Computed values

HSEsol predicts that ordered Mg$_{0.75}$Cd$_{0.25}$S (R$\bar{3}$m) has a calculated bandgap energy of 2.8 eV.

DD-r2SCANH with spin-orbit coupling gives RbBF4 (I-42m) a calculated bandgap energy of 14.7 eV.

G0W0 with spin-orbit coupling predicts that CsAuF$_4$ (cesium gold fluoride) (I4/mcm) has a calculated bandgap energy of 7.0 eV.

r2SCAN+rVV10 predicts that ZnZr$_2$N$_2$Cl$_4$ (R$\bar{3}$m) has a calculated bandgap energy of 2.1 eV.

DFT (r2SCAN) gives LiFe$_3$Co$_3$P$_4$ (lithium iron cobalt phosphide) (P$\bar{6}$m2) a calculated bandgap energy of 0.0 eV.

hybrid DFT (HSE06) predicts that RbAgSiP2 (Cccm) has a calculated bandgap energy of 1.2 eV.

DFT (r2SCAN) predicts that K2ReI6 (Fm-3m) has a calculated bandgap energy of 1.3 eV.

r2SCAN+rVV10 predicts that Na$_3$GdF$_6$ (sodium gadolinium fluoride) (R$\bar{3}$) has a calculated bandgap energy of 6.1 eV.

r2SCAN+U gives CdNi$_4$Mn$_7$F$_{24}$ (cadmium nickel manganese fluoride) (P2) a calculated bandgap energy of 3.1 eV.

DFT (r2SCAN) predicts that K$_2$CoMnO$_4$ (potassium cobalt manganese oxide) (C222$_1$) has a calculated bandgap energy of 0.0 eV.

DFT (r2SCAN) predicts that Co3Al4 (R-3m) has a calculated bandgap energy of 0.0 eV.

hybrid DFT (HSE06) predicts that Tl$_6$SBr$_4$ (P4/mnc) has a calculated bandgap energy of 2.1 eV.

r2SCAN0 predicts that Cs$_3$Ca$_2$Br$_7$ (cesium calcium bromide) (I4/mmm) has a calculated bandgap energy of 6.6 eV.

hybrid DFT (HSE06) gives cubic LaCuO$_3$ a calculated bandgap energy of 1.6 eV.

DFT (PBE) predicts that AgAlI4 (I-4) has a calculated bandgap energy of 3.0 eV.

DFT (r2SCAN) gives Ra(N$_3$)$_2$ (I422) a calculated bandgap energy of 4.4 eV.